Simulation summary

diamond cubic silicon, interstitial Ta (Ta_{i}), charge 0, spin 1/2, about C3v symmetry, nucleus: Si with 4 Si at 2.32 to 2.48 Å and 1 Ta at 2.46 Å, 2.46 Å from the atom with the most spin, mean of 3 alike
functional: DD-PBE0 on HSE06 geometries
remark: sensitive to the k-mesh; the isotropic part lacks core polarization
²⁹Si isotropic hf coupling (A_xx + A_yy + A_zz)/3: 2.14 MHz
anisotropic HF interaction constant b for ²⁹Si (defined by A∥ = a + 2b): -0.55 MHz